1. Ba3Lu2S6 (I4/mmm): DFT (PBEsol) bulk modulus 51 GPa
2. Y2Ga2Se (R-3m): BLYP density of states within about 0.2 eV of the Fermi level 0.238 states/eV per atom
3. Lu2TeH4 (R-3m): r2SCAN meta-GGA formation energy -0.88 eV/atom
4. AlBN2 (Pmn21), +2% equibiaxial strain in (100): DFT (PBEsol) energy relative to the unstrained cell 12.32 meV/atom, mean in-plane stress, positive in tension 12.17 GPa